Simulation summary

According to DFT-r2SCAN, As and Te on each other's sites in TiAsTe (Immm) (charge: 0) has an energy to exchange two nearby atoms of 0.97 eV.
According to DFT-r2SCAN, Se and Zr on each other's sites in Zr2Se (Pnnm) (charge: 0) (remark: ends as another defect, in which an exchanged atom lies far from the site that it was given) has an energy to exchange two nearby atoms of 2.44 eV.
According to DFT-r2SCAN, the Fe–Ge exchange defect in B20 iron germanide (P2_13) (charge: 0) has an energy to exchange two nearby atoms of 2.01 eV.
At the DFT-r2SCAN level, the Mn–Si exchange defect in D03 trimanganese silicide (charge: 0) shows an energy to exchange two nearby atoms of 1.42 eV.
At the DFT-r2SCAN level, the Au–Pd exchange defect in PdAu2F8 (P2_1/c) (charge: 0) shows an energy to exchange two nearby atoms of 1.28 eV.
At the r²SCAN+rVV10 level, As and Sb on each other's sites in SbAsO4 (P21/m) (charge: 0) shows an energy to exchange two nearby atoms of 1.65 eV.
At the DFT-r2SCAN level, Al and Pt on each other's sites in B20 PtAl (P213) (charge: 0) shows an energy to exchange two nearby atoms of 3.29 eV.
At the DFT-r2SCAN level, the Al–Ti exchange defect in Ti2AlC (R-3m) (charge: 0) shows an energy to exchange two nearby atoms of 2.42 eV.
According to DFT-r2SCAN, the Ag–Sr exchange defect in SrAg2V4O12 (P4/nbm) (charge: 0) has an energy to exchange two nearby atoms of 1.09 eV.
According to DFT-r2SCAN, the Co–Mn exchange defect in Mn4Co11Ga5 (R-3m) (charge: 0) has an energy to exchange two nearby atoms of -0.11 eV.
At the r²SCAN+rVV10 level, the Ga–Se exchange defect in 3R-gallium selenide (charge: 0) shows an energy to exchange two nearby atoms of 4.00 eV.
At the DFT-r2SCAN level, the Si–W exchange defect in W3Si4 (I4/mmm) (charge: 0) shows an energy to exchange two nearby atoms of 4.44 eV.